Crystal	Symmetry	System	Functional	Remark	Result
Mg4La5Al(110) surface	P4/mmm, #123	thickness t = 8.2 Å	BEEF-vdW	-	work function 3.41 eV
gallium monosulfide (GaS)	R-3m, #166	Rh_Ga, 1 of 14 replaced	r2SCAN+rVV10	-	net spin moment of the cell 2 μB; largest spin moment on one atom 1.078 μB
copper(II) metasilicate (CuSiO3)	Pmma, #51	As_O (2-fold site), 1 of 24 replaced	HSE06+D3(BJ)	not the ground state; doubtful: it includes the strain energy of another functional's geometry	substitution energy 6.35 eV
BaPd5Au7	C2, #5	neutral Vac_Au (next to 7 Au, 1 Ba and 6 Pd), pure-element reservoirs, 26-atom supercell	optB88-vdW	doubtful: it includes the strain energy of another functional's geometry	defect formation energy 0.93 eV